DFT results

Q: What does DFT (PBEsol) give for the point defect Au_Zn (12-fold site) in SrZn13 (space group Fm-3c) (1 of 26 replaced)?
A: The DOS near EF (about ±0.4 eV) is 0.160 states/eV per atom.

Task: estimate the r2SCAN meta-GGA result for the point defect B_C (site 1 of 2) in Si5C2Ge2Sn (space group R3m) (x_B = 16.7%).
Answer: DOS near EF (about ±0.4 eV) 0.141 states/eV per atom